Calculated properties

Within r²SCAN, SrMgP2O7 (space group P2_1/c) is found to have an energy separation between the two highest valence bands of 0.00 eV.
Hf2Rh2SbAs (space group Pm) was studied in r²SCAN, where its energy separation between the two highest valence bands equals 0.00 eV.
K3ThF7 (space group Cm) was studied in r²SCAN, where its energy separation between the two highest valence bands equals 0.00 eV.
Mg2TaN3 (space group Cmc2_1) was studied in r²SCAN, where its energy separation between the two highest valence bands equals 0.00 eV.
pyrochlore Sm2Ti2O7 was studied in r²SCAN, where its energy separation between the two highest valence bands equals 0.00 eV.
AgAlGeS4 (space group I-4) was studied in r²SCAN, where its energy separation between the two highest valence bands equals 0.50 eV.
KLiMgCl4 (space group P2_1/m) was studied in r2SCAN+rVV10, where its energy separation between the two highest valence bands equals 0.11 eV.
Zr2ON2 (space group P1) was studied in r²SCAN, where its energy separation between the two highest valence bands equals 0.06 eV.
C13H11N3O (space group P-1) was studied in r2SCAN+rVV10, where its energy separation between the two highest valence bands equals 0.02 eV.
Ba3PtSe2 (space group Immm) was studied in r2SCAN+rVV10, where its energy separation between the two highest valence bands equals 0.01 eV.
Within r2SCAN+rVV10, Rb2Cu2ZrTe4 (space group C222) is found to have an energy separation between the two highest valence bands of 0.48 eV.
Within r²SCAN, Rb2Pd3PtO6 (space group R-3m) is found to have an energy separation between the two highest valence bands of 0.00 eV.
Within r²SCAN, CdZnO2 (space group Pna21) is found to have an energy separation between the two highest valence bands of 0.00 eV.
CsDyCdTe3 (space group Cmcm) was studied in r2SCAN+rVV10, where its energy separation between the two highest valence bands equals 0.05 eV.
Ba(AsF3)(AsF6)2 (space group P2_12_12_1) was studied in r²SCAN, where its energy separation between the two highest valence bands equals 0.00 eV.
Within r2SCAN+rVV10, C12H13CsO9 (space group P-1) is found to have an energy separation between the two highest valence bands of 0.04 eV.
Sr4N2Te (space group Cmcm) was studied in r2SCAN+rVV10, where its energy separation between the two highest valence bands equals 0.00 eV.
Within r²SCAN, La2SnO5 (space group Pbam) is found to have an energy separation between the two highest valence bands of 0.00 eV.
Within r2SCAN+rVV10, Rb2TiBr2Cl4 (space group I4/mmm) is found to have an energy separation between the two highest valence bands of 0.00 eV.
Within r²SCAN, YMoB4 (space group Pbam) is found to have an energy separation between the two highest valence bands of 0.00 eV.
Within r2SCAN+rVV10, FrSbS2 (space group C2/c) is found to have an energy separation between the two highest valence bands of 0.28 eV.
Within r2SCAN+rVV10, K2SnBr6 (space group P4/mnc) is found to have an energy separation between the two highest valence bands of 0.00 eV.
Within r2SCAN+rVV10, BaHfCl6 (space group C2/c) is found to have an energy separation between the two highest valence bands of 0.00 eV.
Within r²SCAN, Ba2Ga3Te6O16F5 (space group P4/mbm) is found to have an energy separation between the two highest valence bands of 0.00 eV.